Simulation summary

CsCdI2Br (Pmmm) by PBE -> computed E_gap 1.41 eV